## Ca2CdSb2 [Pnma], (110) surface, 7.7 Å film
DFT-PBEsol results
ionisation energy: 3.78 eV

## ZnInF6 (11-20) [R-3], 7.9 Å thick
DFT (LDA) results
DOS within ~0.2 eV of EF: 1.077 states/eV per atom

## βII-lithium iron orthosilicate
DFT-PBEsol results
largest on-site spin moment: 3.278 Bohr magnetons

## NbGe [P213], (001) surface, 15.3 Å film
DFT (r2SCAN) results
surface energy σ: 1.78 J/m^2

## ZnSbI [P21/m]
PBE0 results
median optical transition energy E_med: 5.281 eV

## SbSI [C2/m], neutral Sb-on-I antisite, 36-atom cell, from the pure elements
rVV10 results
E_f: 2.52 eV

## Ti2Ni [I4/mcm]
HISS results
DOS within ~0.4 eV of EF: 0.835 states/eV per atom

## TaPdZn2 [P4/mmm], (110) surface, 8.1 Å film
DFT (r2SCAN) results
surface energy σ: 1.85 J/m^2

## CuPtSb [Cmce]
DFT-PBEsol results
average volume per atom: 17.3 Å³/atom

## Mn2IrN (11-20) [P-6m2], 11.9 Å thick
DFT-PBEsol results
remark: doubtful
surface energy σ: 3.24 J/m^2

## La2AgIn3 [P3m1], (11-20) surface, 9.8 Å film
DFT (r2SCAN) results
surface energy σ: 1.04 J/m^2

## Sc6PtTe2 [P31m], neutral platinum-on-scandium antisite defect (Pt_Sc) (11-fold site), 27 atoms per supercell, pure elements as reference
SevenNet-l3i5 (machine-learned potential) results
E_f: -0.77 eV